First-principles data

Q: What does revTPSS give for PrMg5 in P6/mmm, hexagonal?
A: The ΔHf is -0.1 eV/atom.

Q: What does HSE06 give for CuMg2GaS4 in I-42m, tetragonal?
A: The calculated direct gap Eg^dir is 2.96 eV and the calculated band gap with SOC is 2.96 eV.